Computed values

cubic STO, Hf_{Ti}, 1 out of 7
functional: MACE-MPA-0 (machine-learned potential)
substitutional energy: -1.00 eV

MgCd₅Se₃Te₃ in P3m1, As_{Te} (next to 3 Cd and 1 Mg), 1 out of 9
functional: DFT (PBEsol)
lattice parameter along the a axis: 4.404 Å
c: 21.81 Å
average distance from the impurity site to the 4 nearest atoms: 2.571 Å
relative change in mean atomic volume: -1.433 %

gray antimony (Sb), (11-20) facet, 13.1 Å thick
functional: DFT (PBE)
calculated E_g: 0.00 eV
experimental value: bulk Sb (amorphous): band gap 0.1 eV

β-germanium(IV) nitride in P6₃/m, V_{N}⁰ (site 1 of 2), 28-atom supercell, Ge-rich conditions
functional: MACE-MPA-0 (machine-learned potential)
formation enthalpy: 1.75 eV